vacancy-ordered double perovskite rubidium hexabromostannate(IV) was studied in HSEsol, where its calculated band gap E_g equals 2.37 eV.
Within r2SCAN, CsPd3Bi5 (#191) is found to have a mass per unit volume of 8.81 g/cc, a decomposition energy (negative if stable) of 20 meV atom⁻¹, a cohesion energy of 3.01 eV/atom and a DOS at the Fermi level of 0.37 per eV per atom.